First-principles data

[r2SCAN+rVV10] NbMoSe3Te (P3m1), Sc substituting for Nb, 1 in 4 (remark: doubtful: the average over energy may be far from the value at the Fermi level itself, and can even change the other way): near-Fermi-level density of states (DOS, window half-width ≈ 0.4 eV) = 0.304 states/eV per atom
[GFN1-xTB (tight binding)] NbWSSe3 (P3m1), neutral W self-interstitial (W_i), supercell of 24 atoms: near-Fermi-level density of states (DOS, window half-width ≈ 0.4 eV) = 0.405 states/eV per atom
[DFT-r2SCAN] Ta3WN4 (P-6m2): near-Fermi-level density of states (DOS, window half-width ≈ 0.4 eV) = 0.265 states/eV per atom
[r2SCAN+rVV10] FeNiB2 (Pmn2_1): near-Fermi-level density of states (DOS, window half-width ≈ 0.4 eV) = 0.417 states/eV per atom
[DFT-r2SCAN] VNbO4 (I4_1md), neutral antisite vanadium on the Nb sublattice, supercell of 36 atoms: near-Fermi-level density of states (DOS, window half-width ≈ 0.4 eV) = 0.313 states/eV per atom, spin polarisation in the vicinity of the Fermi level = 99.96 %, total spin moment per cell = 12 μ_B, largest local spin magnetic moment μ_spin = 1.431 μ_B
[DFT-r2SCAN] HfIr3 (Pm-3m): near-Fermi-level density of states (DOS, window half-width ≈ 0.4 eV) = 0.709 states/eV per atom
[DFT-PBEsol] ordered SnS1.25Te0.25Se0.5 (Cm): near-Fermi-level density of states (DOS, window half-width ≈ 0.4 eV) = 0.168 states/eV per atom, ΔE_mix vs. R3m Sn4S5Se3 and R3m Sn4S5Te3 = 4.781 meV per atom
[DFT-PBE] AuBe5-type ZrNi5, Zr-site Nb (NbZr), 1 out of 4 (remark: doubtful): near-Fermi-level density of states (DOS, window half-width ≈ 0.4 eV) = 1.099 states/eV per atom, spin polarisation in the vicinity of the Fermi level = -2.52 %, total spin moment per cell = 0.278 μ_B